Computed values

According to MACE-MPA-0 (machine-learned potential), C2HfN5Ti6 (R3m) (ε_biax = -3.6% in the (0001) plane) has an energy relative to the unstrained cell of 43.68 meV/atom and a mean in-plane stress, positive in tension of -20.08 GPa.

According to Stillinger-Weber (force field), wurtzite cadmium telluride (P63mc) has an energy relative to the zinc blende structure of 0.00 meV/atom.

At the DFT-PBE level, C5Ge3Si8 (Pm) shows a density of states within about 0.4 eV of the Fermi level of 0.191 states/eV per atom.

At the DFT-PBEsol level, HfSn2GeO8 (Pm) (remark: without LO-TO splitting) shows a top optical phonon of 780 cm⁻¹.